Computed values

Sc2Te3 [C2/c], (010) surface, 12.2 Å film; r²SCAN; surface energy: 0.33 J m⁻²
RbMgBiCl6 [P312], neutral Cl vacancy, supercell size: 27 atoms, reference: pure elements; PET-OMat-S (machine-learned potential); ΔE_f: 2.94 eV
spinel ZnGa2O4, Au-on-Ga substitution, x_Au = 25%; r²SCAN; mean distance between the dopant and its 6 nearest neighbours: 2.178 Å; change in cell volume per atom: 5.988 %
Sc2Cu2In [P4/mbm]; PET-OMAD-S (machine-learned potential); formation enthalpy: -0.40 eV/atom
MoNi5 [F-43m], Re-on-Mo substitution, 1 out of 4; MACE-MPA-0 (machine-learned potential); substitution energy E_sub: 0.72 eV
Sc3C2Sb [P63/mmc], neutral C vacancy, supercell size: 36 atoms, reference: pure elements; PBEsol; ΔE_f: -0.13 eV
Sc3InN4 [C2/c]; PET-MAD-S 1.6 (machine-learned potential); formation enthalpy: -1.65 eV/atom
Mn2Co21B6 [Fm-3m], Zn-on-Co substitution (3-fold site), 1 out of 21; PBEsol; average DOS within approximately ±0.4 eV of the Fermi level: 1.127 states/eV per atom; DOS spin polarization near E_F: -20.47 %; total spin magnetic moment of the cell: 23.91 μ_B; maximum local spin moment: 2.719 μ_B
In2Ga2P3As [Fmm2], Sn-on-Ga substitution, 1 out of 8; r²SCAN; calculated largest eigenvalue gap in the neighborhood of the Fermi level: 0.819 eV; calculated ε(lowest unoccupied) − ε(highest occupied): 0.000 eV
PdFeTe2 [P-3m1]; r²SCAN; volume: 21.5 A^3/atom
TiPd [P4/mmm], (110) surface, 21.7 Å film; r²SCAN; calculated VBM–CBM gap: 0.00 eV
La3Y2Au3 [Immm], (010)-oriented surface, slab thickness = 8.0 Å; PBEsol; E_vac − E_F: 3.22 eV
CdNiC2O6 [R-3], Co substituting for Ni, 1 in 7; r²SCAN+rVV10; total spin magnetic moment of the cell: 15 μ_B; maximum local spin moment: 2.657 μ_B
Co2AgAl [P-6m2]; PBEsol; calculated VBM–CBM gap: 0.00 eV
TaW3S2Se6 [Pmm2], neutral Se vacancy (site 1 of 3), supercell size: 24 atoms, reference: pure elements; MACE-MPA-0 (machine-learned potential) (remark: doubtful: it includes the strain energy of another functional's geometry); ΔE_f: 2.47 eV
Mg3Se2Te [Cc], As-on-Se substitution (site 1 of 2), 1 out of 16; PBEsol; total spin magnetic moment of the cell: 1 μ_B; maximum local spin moment: 0.353 μ_B
InGaTe2 [P-3m1], atomically thin sheet, thickness of 2 layers; HISS; ionization potential (IP): 5.63 eV
MgHgO2 [C2/c], (001) surface, 10.7 Å film; r²SCAN-L; CBM depth below vacuum: 3.36 eV
NbMoSe3Te [Pmn21]; rVV10; minimum optical phonon frequency ω_min at the Γ point (imaginary modes negative): 17.97 cm-1
BeSiSb2 [I-42d]; LDA (remark: doubtful: it includes the strain energy of another functional's geometry); formation enthalpy: 0.09 eV/atom
NiAu3 [P4/mmm]; HSE06; calculated VBM–CBM gap: 0.00 eV
Y3RhAl3Ge2 [P-62m]; r²SCAN; cell length a: 6.952 Å; lattice constant c: 4.228 Å; density: 5.591 g/cm³; average nearest-neighbor distance ⟨d_NN⟩: 2.744 Å; average distance between Al and its 6 nearest neighbours: 2.717 Å
BaPt2As2 [I4/mmm], P substituting for As, 1 in 10; PBEsol; substitution energy E_sub: -0.23 eV
Sn3SeTe2 [P-3m1], (11-20) surface, 8.7 Å film; N12-SX; calculated VBM–CBM gap: 1.12 eV